DFT results

Crystal; Space group; Case; Functional; Volume [Å³ per atom]
hexagonal W₃ReSe₈; P-6m2; P = 3 GPa; PBE+D3(BJ); 18.7
monoclinic LiCu₄BiO₄; C2; (001) in-plane biaxial strain of -1%; MACE-MPA-0 (machine-learned potential); 14.0
trigonal CuAlTe₂; P3m1; (0001) in-plane biaxial strain of -2%; DFT-PBE; 27.8
InGa2N3; R3; +2.4% biaxial strain in the (0001) plane; GFN1-xTB (tight binding); 14.7